Computed values

LaScTa2O8 (lanthanum scandium tantalum oxide) (P2) by r2SCAN → energy relative to the composition-weighted average of LaTaO4 and ScTaO4 in their P2/c forms 51.31 meV/atom